First-principles data

hybrid DFT (HSE06) gives an interstitial rhodium atom in beta-trisilicon tetranitride (charge 0, spin 1/2, about C1 symmetry, nucleus: N with 3 Si at 1.75 Å, 2.58 Å from the atom with the most spin) a principal component of A(¹⁴N) with the smallest absolute value of 5.78 MHz, a nitrogen-14 hyperfine interaction tensor eigenvalue with the middle absolute value of 5.82 MHz, a largest-magnitude principal value of the ¹⁴N hyperfine tensor of 10.3 MHz and a core contribution to A<sub>iso</sub>(¹⁴N) of -1.12 MHz.

hybrid DFT (HSE06) gives Mg on B's site next to O on N's site in h-BN in P63/mmc (at the measured lattice, charge -1, spin 1/2, about Cs symmetry, nucleus: N with 3 B at 1.44 to 1.51 Å and 1 Mg at 2.29 Å, 1.51 Å from the atom with the most spin) a principal component of A(¹⁴N) with the smallest absolute value of 16.8 MHz, a nitrogen-14 hyperfine interaction tensor eigenvalue with the middle absolute value of 17.0 MHz, a largest-magnitude principal value of the ¹⁴N hyperfine tensor of 23.0 MHz and a core contribution to A<sub>iso</sub>(¹⁴N) of -1.09 MHz.

hybrid DFT (HSE06) predicts that Sc on Al's site next to a vacancy of Al in wurtzite AlN in P63mc (charge 0, spin 3/2, about Cs symmetry, nucleus: N with 3 Al at 1.88 to 1.91 Å, 3.5 Å from the atom with the most spin) has a principal component of A(¹⁴N) with the smallest absolute value of -0.84 MHz, a nitrogen-14 hyperfine interaction tensor eigenvalue with the middle absolute value of -0.92 MHz, a largest-magnitude principal value of the ¹⁴N hyperfine tensor of 32.2 MHz and a core contribution to A<sub>iso</sub>(¹⁴N) of -11.1 MHz.

hybrid DFT (HSE06) gives Al on Si's site next to O on N's site in Si2N2O in Cmc21 (charge +1, spin 1/2, about C1 symmetry, nucleus: N with 2 Si at 1.70 to 1.71 Å and 1 Al at 1.78 Å, 2.87 Å from the atom with the most spin) a principal component of A(¹⁴N) with the smallest absolute value of 2.97 MHz, a nitrogen-14 hyperfine interaction tensor eigenvalue with the middle absolute value of 3.14 MHz, a largest-magnitude principal value of the ¹⁴N hyperfine tensor of 12.3 MHz and a core contribution to A<sub>iso</sub>(¹⁴N) of -2.94 MHz.

hybrid DFT (HSE06) predicts that calcium on the gallium site in wurtzite gallium mononitride in P6<sub>3</sub>mc (charge 0, spin 1/2, about Cs symmetry, nucleus: N with 4 Ga at 1.93 to 1.96 Å, 2.89 Å from the atom with the most spin, mean of 2 alike) has a principal component of A(¹⁴N) with the smallest absolute value of 0.63 MHz, a nitrogen-14 hyperfine interaction tensor eigenvalue with the middle absolute value of 0.64 MHz, a largest-magnitude principal value of the ¹⁴N hyperfine tensor of 10.7 MHz and a core contribution to A<sub>iso</sub>(¹⁴N) of -3.30 MHz.

hybrid DFT (HSE06) gives the nitrogen-magnesium pair (N<sub>O</sub>–Mg<sub>Al</sub>) in θ-aluminium oxide (charge +1, spin 1/2, on the O site with 3 Al at a mean 1.83 Å and the Al site with 6 O at a mean 1.93 Å, about C1 symmetry, nucleus: N with 1 O at 1.38 Å and 2 Al at 1.91 to 2.10 Å, part of the defect and with the most spin) a principal component of A(¹⁴N) with the smallest absolute value of -6.60 MHz, a nitrogen-14 hyperfine interaction tensor eigenvalue with the middle absolute value of -8.23 MHz, a largest-magnitude principal value of the ¹⁴N hyperfine tensor of 106 MHz and a core contribution to A<sub>iso</sub>(¹⁴N) of -37.2 MHz.

hybrid DFT (HSE06) gives the nitrogen-nitrogen pair (N<sub>O</sub>–N<sub>O</sub>) in rutile germanium oxide in P4<sub>2</sub>/mnm (charge -1, spin 1/2, about C1 symmetry, nucleus: N with 3 Ge at 1.82 to 1.83 Å, part of the defect, 2.7 Å from the atom with the most spin) a principal component of A(¹⁴N) with the smallest absolute value of 3.94 MHz, a nitrogen-14 hyperfine interaction tensor eigenvalue with the middle absolute value of 4.12 MHz, a largest-magnitude principal value of the ¹⁴N hyperfine tensor of 18.3 MHz and a core contribution to A<sub>iso</sub>(¹⁴N) of -4.53 MHz.

hybrid DFT (HSE06) predicts that the sulfur-nitrogen pair (S<sub>C</sub>–N<sub>C</sub>) in 4H-carborundum in P6<sub>3</sub>mc (4H polytype, charge 0, spin 1/2, on the hexagonal site of C and the quasi-cubic site of C, about Cs symmetry, nucleus: N with 4 Si at 1.82 to 2.03 Å, part of the defect, 5.2 Å from the atom with the most spin) (remark: probably depends on the cell's size) has a principal component of A(¹⁴N) with the smallest absolute value of 0.30 MHz, a nitrogen-14 hyperfine interaction tensor eigenvalue with the middle absolute value of 0.31 MHz, a largest-magnitude principal value of the ¹⁴N hyperfine tensor of 0.86 MHz and a core contribution to A<sub>iso</sub>(¹⁴N) of -0.17 MHz.

hybrid DFT (HSE06) predicts that the vacancy-nitrogen pair (V<sub>O</sub>–N<sub>O</sub>) in zircon (ZrSiO<sub>4</sub>) (charge 0, spin 1/2, about Cs symmetry, nucleus: N with 1 Si at 1.64 Å and 2 Zr at 2.11 to 2.12 Å, part of the defect, 1.64 Å from the atom with the most spin) (remark: this charge is never the stable one) has a principal component of A(¹⁴N) with the smallest absolute value of 8.32 MHz, a nitrogen-14 hyperfine interaction tensor eigenvalue with the middle absolute value of 8.70 MHz, a largest-magnitude principal value of the ¹⁴N hyperfine tensor of 27.3 MHz and a core contribution to A<sub>iso</sub>(¹⁴N) of -5.71 MHz.

hybrid DFT (HSE06) predicts that N on O's site next to Zr on La's site in hexagonal La2O3 in P-3m1 (charge +1, spin 1/2, on the O site with 6 La at a mean 2.73 Å, about C1 symmetry, nucleus: N with 1 Zr at 2.34 Å, 5 La at 2.64 to 3.26 Å and 1 O at 2.65 Å, part of the defect and with the most spin) (remark: this charge is never the stable one) has a principal component of A(¹⁴N) with the smallest absolute value of -18.7 MHz, a nitrogen-14 hyperfine interaction tensor eigenvalue with the middle absolute value of -19.4 MHz, a largest-magnitude principal value of the ¹⁴N hyperfine tensor of 87.9 MHz and a core contribution to A<sub>iso</sub>(¹⁴N) of -37.4 MHz.